According to DFT-r2SCAN, Cs2MgIBr3 (Immm) has an enthalpy of formation of -1.92 eV atom⁻¹.

At the DFT-PBEsol level, Ag5In (P-62m) shows an elastic stiffness c33 of 176.1 GPa, an elastic stiffness c44 of 25.19 GPa, a Poisson's ratio (Voigt–Reuss–Hill average) of 0.379, a longitudinal wave speed cL in a polycrystal of 3.776 km/s, a transverse elastic wave velocity in the polycrystal of 1.667 km/s and an elastic Debye temperature θD of 216.5 K.

At the WC level, Ta2VFeCo2 (C2/m) shows an enthalpy of formation of -0.29 eV atom⁻¹.

According to DFT-r2SCAN, Al2GaIn3Sb6 (P31m) (biaxially strained by +1.5% in the (0001) plane) has an energy relative to the unstrained structure of 4.745 meV/atom and a mean in-plane normal stress in the tension-positive convention of 1.539 GPa.

At the PBEsol+SOC level, NbSiTi (Fmmm) shows an electronic DOS in a window of about ±0.2 eV centered on the Fermi energy of 0.707 states/eV per atom.

At the SCAN+rVV10 level, HfS6Zr2 (P-31m) shows an enthalpy of formation of -1.84 eV atom⁻¹.

At the HSE12s level, BeTe2Zn (P-4m2) (uniaxial strain ε = -1.6% along [110]) shows a calculated electronic band gap of 2.46 eV.

At the DFT-r2SCAN level, Mg3BN3 (magnesium boronitride) (P4/mmm) shows a conduction-band effective mass of 0.30 m0.

At the HSEsol level, iridarsenite (iridium diarsenide) shows a calculated smallest direct gap of 1.536 eV.

At the r²SCAN+D3(BJ) level, Cu2O6SnTi (Pmm2) (remark: not the ground state) shows a calculated electronic band gap of 0.81 eV.

According to DFT-PBEsol, La2SeSCl2 (Pmn21) has a static k value of 19.5.

At the HLE17 level, NaPRb2 (P63/mmc) (biaxially strained by -1.5% in the (0001) plane) shows a calculated smallest direct gap of 0.936 eV.

At the SCAN+rVV10 level, FI3 (Cmc21) shows a hole effective mass (harmonic mean over directions) of 1.620 m0.

At the rVV10 level, Ga2RhSc3 (P4/mmm) shows an electronic DOS in a window of about ±0.2 eV centered on the Fermi energy of 0.500 states/eV per atom.

According to DFT-PBEsol, Zr2ZnAl3 (R-3m) has an electronic DOS in a window of about ±0.2 eV centered on the Fermi energy of 0.525 states/eV per atom.

At the PET-OMat-S (machine-learned potential) level, Ca5Mg (P4/mmm) shows a shear modulus (VRH average) of 9.11 GPa, a Hill Young's modulus EH of 23.44 GPa, an elastic stiffness c11 of 30.95 GPa, an elastic stiffness c12 of 8.56 GPa, an elastic stiffness c13 of 16.17 GPa and an elastic stiffness c33 of 21.25 GPa.